Formula; Symmetry; Case; Theory; Remark; Result; experimental value
KNaLiLaI6; R3; -; B1WC; -; theoretical band gap 4.59 eV; -
MgFeF4; C2/c; -; r2SCAN+rVV10; doubtful: it includes the strain energy of another functional's geometry; formation enthalpy -3.08 eV per atom; -
K2HfTaO6; Fm-3m; Sr substituting for K, 1 in 8; DFT (r2SCAN); -; ΔE_sub -4.97 eV; -
SrLa2; P-3m1; (10-11) surface, 15.5 Å film; SevenNet-0 (machine-learned potential); -; surface energy γ 0.21 J/m2; -
Au5Sn2Sb2; C2/m, monoclinic; (010) slab, 8.9 Å film; N12; doubtful: it includes the strain energy of another functional's geometry; surface energy γ 0.36 J/m2; -
Ta15Ru; Pm-3m, cubic; neutral Ta vacancy (V(Ta)) (site 2 of 4), 32-atom cell, Ru-rich; DFT-PBEsol; -; defect formation energy 2.33 eV; -
TiNb2Mo5; I4/mmm, tetragonal; Ti-site Ta (Ta(Ti)), 1 in 4; HISS; -; DOS near E_F (about ±0.4 eV) 0.599 states/eV per atom; -
VRhNiZn; P4mm, tetragonal; (110) slab, 5.7 Å film; DFT-PBEsol; -; DOS near E_F (about ±0.2 eV) 0.897 states/eV per atom; -
V8Mo; I4/mmm, tetragonal; (100) slab, 13.4 Å film; HISS; -; DOS near E_F (about ±0.2 eV) 0.819 states/eV per atom; -
Ti2CSb; P63/mmc; -; r2SCAN+SOC; -; DOS near E_F (about ±0.2 eV) 0.660 states/eV per atom; -
InAlPAs; R3m; neutral Al-on-P antisite (next to 1 Al and 3 In), 32-atom cell; DFT-PBEsol; doubtful; "total spin moment m_s of the cell 0.221 μB; maximum local spin moment 0.020 μB"; -
Ge3Sb2SeTe5; P1, triclinic; Ge-site Sn (Sn(Ge)) (site 2 of 3), 1 in 9; rVV10; doubtful; DOS near E_F (about ±0.4 eV) 0.279 states/eV per atom; -
BaZn2Al; R3m, rhombohedral; -; MACE-MPA-0 (machine-learned potential); -; cell volume per atom 25.9 Å³ per atom; -
Au2AgZn; R-3m, rhombohedral; -; HISS; -; theoretical band gap 0.00 eV; -
VTaO4; P2_1/c, monoclinic; (001) slab, 7.5 Å film; DFT (r2SCAN); -; EA 4.43 eV; -
BaYSe2F; P4/mmm, tetragonal; Y-site Sr (Sr(Y)), 1 in 8; hybrid DFT (HSE06); -; "theoretical maximum bandgap in the neighbourhood of the Fermi energy 2.435 eV; theoretical E_LUMO − E_HOMO 0.000 eV"; -
MoIr2; Cmcm, orthorhombic; (010) slab, 14.3 Å film; DFT (r2SCAN); -; theoretical band gap 0.00 eV; -
CrIrNi; -; thin (010)-oriented layer, about 8 Å thick (on the ordered crystal's own axes), with W for the outermost Cr; DFT (LDA); -; theoretical band gap 0.00 eV; -
La8P4Se3; C2/m, monoclinic; -; DFT-PBEsol; -; compression modulus 69 GPa; -
PdNi3In6; P3m1; neutral C interstitial, 30-atom cell; r2SCAN+rVV10+SOC; -; DOS near E_F (about ±0.4 eV) 0.307 states/eV per atom; -
Ag14GaGe; Amm2, orthorhombic; neutral Ag vacancy (V(Ag)) (site 3 of 7), 32-atom cell, from the pure elements; SevenNet-0 (machine-learned potential); -; defect formation energy 0.63 eV; -
BaLaAlS4; P21/m; Zr substituting for La, 1 in 4; HISS; -; "theoretical maximum bandgap in the neighbourhood of the Fermi energy 1.663 eV; theoretical E_LUMO − E_HOMO 1.323 eV; total spin moment m_s of the cell 1 μB; maximum local spin moment 0.625 μB"; -
SrNiSi2; R-3m, rhombohedral; -; DFT-PBEsol; -; lowest zone-center optical phonon frequency (negative if imaginary) 127.5 cm⁻¹; -
MnPtRhPd6; Cm, monoclinic; -; MACE-MPA-0 (machine-learned potential); not the ground state; cell volume per atom 15.2 Å³ per atom; -
V; -; (111) film, about 8 Å thick, with Ti for the outermost V; DFT-PBEsol; -; "DOS near E_F (about ±0.2 eV) 1.521 states/eV per atom; spin polarization near the Fermi level 18.10 %; maximum local spin moment 0.437 μB"; -
RbScHgBr6; P312, trigonal; (11-20) slab, 10.6 Å film; DFT-PBEsol; -; surface energy γ 0.12 J/m2; -
Cs3CdCl5; I4/mcm, tetragonal; Cd-site Li (Li(Cd)), 1 in 4; DFT-PBEsol; -; "total spin moment m_s of the cell 1 μB; maximum local spin moment 0.140 μB"; -
RuCo2Al; Fm-3m, cubic; (110) slab, 6.1 Å film; DFT (r2SCAN); doubtful; work function Φ 4.82 eV; -
Mn2NiO8; P-3, trigonal; two-dimensional (2D) nanosheet, 3 layers; HISS; -; ionization potential 9.41 eV; -
Y2IrNi; P4/mmm, tetragonal; neutral Ir-on-Y antisite defect (Ir(Y)), 32-atom cell, from the pure elements; vdW-DF-cx; doubtful: it includes the strain energy of another functional's geometry; defect formation energy 2.73 eV; -
Yb9Si13Ge2; P1; close pair; HSEsol; -; DOS near E_F (about ±0.4 eV) 0.376 states/eV per atom; -
chalcopyrite CuInS2; I-42d; P substituting for In, 1 in 8; HSEsol; -; "theoretical maximum bandgap in the neighbourhood of the Fermi energy 0.998 eV; theoretical E_LUMO − E_HOMO 0.998 eV"; undoped CuInS2 (I-42d): band gap = 1.53 eV (bulk)